r2SCAN+rVV10 run on C7H6CdN4S2 (P21/c) finished: bulk modulus B0 = 17 GPa
r2SCAN run on B1 Ga1 Ni5 (P4/mmm) finished: Ni 3d PDOS at EF (states/eV/Ni atom) = 0.77, Ga 4s PDOS at EF (states/eV/Ga atom) = 0.078, Ga 4p PDOS at EF (states/eV/Ga atom) = 0.16, B 2p PDOS at EF (states/eV/B atom) = 0.25
r2SCAN run on Al1 La2 Pt3 Sn4 (P-4m2) finished: occupation n_3p per Al atom = 2.1, normalized first moment of the occupied Al 3p projected density of states about EF = -4.05 eV, occupation n_5s per Sn atom = 1.3, normalized first moment of the occupied Sn 5s projected density of states about EF = -8.11 eV, occupation n_5p per Sn atom = 2.7, normalized first moment of the occupied Sn 5p projected density of states about EF = -3.52 eV
r2SCAN run on bismuth niobate (C2/c) finished: shortest Nb–O bond length = 1.91 Å, shortest Bi–O bond length = 2.31 Å
r2SCAN run on Ir1 Pd2 Sc4 (R-3m) finished: plasma energy ħω_p = 3.45 eV, square root of the mean-square Fermi velocity = 4.94 ×10⁵ m/s, ρλ = 20.9 ×10⁻¹⁶ Ω m², smallest principal plasma frequency = 3.24 eV, maximum plasma frequency = 3.56 eV, ρ0λ along the best axis = 19.7 ×10⁻¹⁶ Ω m²
r2SCAN run on Ag6Au5Ga (C2/m) finished: resistivity × MFP, worst axis = 13.0 ×10⁻¹⁶ Ω m²
r2SCAN run on Ir1 La1 O1 Sb1 (P4/nmm) finished: σ_abs/V for a small spherical nanoparticle in water at λ = 400–700 nm = 13 μm²/μm³, σ_abs/V for a small spherical nanoparticle in water at λ = 700–1350 nm = 5.5 μm²/μm³
r2SCAN+U+rVV10 run on Cs2 I6 In1 Ti1 (C2/m) finished: spacing between the uppermost valence band and the next one of like spin = 0.13 eV
HSE06 run on Br8 Li1 Tc2 (P1) finished: computed lowest direct bandgap = 1.22 eV
r2SCAN run on Ni2 Sn1 Y2 (Immm) finished: second-order elastic constant C11 = 151 GPa, second-order elastic constant C12 = 84.7 GPa, second-order elastic constant C13 = 86.7 GPa, second-order elastic constant C22 = 135 GPa, second-order elastic constant C23 = 65.5 GPa, second-order elastic constant C33 = 122 GPa
r2SCAN+U run on Sr3InCrO6 (R-3c) finished: band gap pressure coefficient = 29.4 meV/GPa, computed band gap volume deformation potential = -3.50 eV, computed rate of change of the minimum vertical gap with the natural logarithm of volume = -3.86 eV, volume scaling exponent of the magnetic moment = 0.11, incompressibility K = 119 GPa
r2SCAN+rVV10 run on InSn3Te4 (P4/mmm) finished: real permittivity ε′ at 633 nm = -11, Im(ε) at 633 nm = 48
r2SCAN + spin-orbit coupling run on C12H24Si3 (Fdd2) finished: electronic band gap at the r2SCAN+SOC level = 4.97 eV
r2SCAN run on Mg2 Pd3 Pt3 (Pmmm) finished: mean Bader effective charge QB of Mg = 1.65 e, mean Bader effective charge QB of Pd = -0.37 e, mean Bader effective charge QB of Pt = -0.73 e
r2SCAN run on N1 O1 Se2 Y3 (C2/m) finished: second-order elastic constant C44 = 55.1 GPa, second-order elastic constant C55 = 29.8 GPa, second-order elastic constant C66 = 53.4 GPa, second-order elastic constant C15 = 10.5 GPa, second-order elastic constant C25 = 6.3 GPa, second-order elastic constant C35 = 21.1 GPa
r2SCAN+rVV10 run on MgSnP (C2/m) finished: EFG tensor eigenvalue Vzz for Mg = 2.18 ×10²¹ V/m², asymmetry parameter η of the Mg EFG tensor = 0.01, Mg NQCC (absolute value) = 10.5 MHz, maximum magnesium nuclear quadrupole resonance (NQR) frequency = 3.14 MHz, EFG tensor eigenvalue Vzz for Sn = 7.80 ×10²¹ V/m², asymmetry parameter η of the Sn EFG tensor = 0.13
r2SCAN+rVV10 run on Ba2Pd2Sb (C2/c) finished: resistivity × MFP, worst axis = 80.4 ×10⁻¹⁶ Ω m²
r2SCAN run on Al3 Sc1 Zr12 (P4/mmm) (remark: metallic, and in good metals electrons carry most of the heat) finished: ratio of bulk modulus to shear modulus = 1.94, compressional wave velocity = 5.24 km s⁻¹, transverse elastic wave velocity vt = 2.90 km s⁻¹, Debye-averaged speed of sound = 3.23 km s⁻¹, Debye temperature θD = 345 K, κL,min = 0.79 W/(m K)
r2SCAN+rVV10 run on Cl5 Cs2 O1 Re1 (I4mm) finished: electron band mass = 4.90 m_0
r2SCAN run on Ga4 La2 Pd1 Zn3 (P-4m2) finished: occupation n_3d per Zn atom = 9.9, normalized first moment of the occupied Zn 3d projected density of states about EF = -7.51 eV, occupation n_4s per Ga atom = 1.3, normalized first moment of the occupied Ga 4s projected density of states about EF = -6.38 eV, occupation n_4p per Ga atom = 2.6, normalized first moment of the occupied Ga 4p projected density of states about EF = -2.58 eV
r2SCAN+rVV10 run on Nb1 S8 Ta1 W2 (Pmm2) finished: Nb NQCC (absolute value) = 44.6 MHz, maximum niobium nuclear quadrupole resonance (NQR) frequency = 7.43 MHz
HSE06 run on CoSO4 (Pnma) finished: max. abs. magnetic moment per Co atom (within atomic spheres) = 2.62 μ_B; vs measured: ordered moment = 3.8 μB (β, for Co, 4.2 K)
r2SCAN run on Ni6 Si1 Zr2 (C2/m) finished: resistivity × MFP, worst axis = 17.5 ×10⁻¹⁶ Ω m²
r2SCAN+rVV10 shifted to the HSE06 gap run on As2 Cs1 P1 Rb1 (Fmmm) finished: refractive index at 589 nm for light polarized along a = 2.47, real part of the refractive index for E ∥ b at 589 nm = 2.08, real part of the refractive index for E ∥ c at 589 nm = 1.95
r2SCAN+U run on Cu4 F6 O1 (P42/nmc) finished: E_hull = 43 meV atom⁻¹, crystal density = 5.47 g cm⁻³
r2SCAN run on As1 P2 S1 Y4 (P2/m) finished: unscreened Drude ħω_p = 3.96 eV, lowest plasmon excitation energy = 1.24 eV, width Δ(ħω) of the transparency band above the plasmon = 0.28 eV, solar absorptance at zero transmittance = 62 %, T_vis of a 10 nm film = 54 %, spectral width of the indefinite-permittivity range = 0.00 eV
r2SCAN+rVV10 run on Cr1 K1 Te3 Zn1 (P21/m) finished: mean Bader effective charge QB of K = 0.80 e, mean Bader effective charge QB of Zn = 0.53 e, mean Bader effective charge QB of Cr = 1.05 e, mean Bader effective charge QB of Te = -0.79 e
r2SCAN run on H9 Sr1 Tc1 (P63/mmc) finished: hole effective mass mh* in the (001) plane = 1.1 m_0, effective hole mass along the crystallographic c axis = 0.72 m_0
r2SCAN+rVV10 run on Se5 Sn4 Sr1 (Immm) finished: hole effective mass along the b axis = 0.064 m_0, effective mass of holes in the a direction = 0.17 m_0, effective hole mass along the crystallographic c axis = 0.25 m_0
r2SCAN run on Cr1 Mo6 W5 (Immm) finished: occupation n_5d per W atom = 4.8, normalized first moment of the occupied W 5d projected density of states about EF = -3.10 eV, occupation n_4d per Mo atom = 5.2, normalized first moment of the occupied Mo 4d projected density of states about EF = -3.03 eV, occupation n_3d per Cr atom = 5.0, normalized first moment of the occupied Cr 3d projected density of states about EF = -2.23 eV
r2SCAN run on Cu5 O13 Tl1 V3 (P-1) finished: net magnetic moment μ = 0.00 Bohr magnetons per atom
r2SCAN run on Gd1 O1 Sb1 Zn1 (P4/nmm) finished: second-order elastic constant C11 = 165 GPa, second-order elastic constant C12 = 31.6 GPa, second-order elastic constant C13 = 40.9 GPa, second-order elastic constant C33 = 102 GPa, second-order elastic constant C44 = 17.5 GPa, second-order elastic constant C66 = 32.8 GPa